crystal; symmetry; case; theory; result
orthorhombic HfTeO₄; #65; -; SevenNet-l3i5 (machine-learned potential); volume 13.7 Å³/atom
monoclinic VNb₂TaO₁₀; #6; +2% uniaxial strain along [010]; PET-MAD-S 1.6 (machine-learned potential); "energy relative to the unstrained cell 3.147 meV/atom; uniaxial stress, positive in tension 3.810 GPa"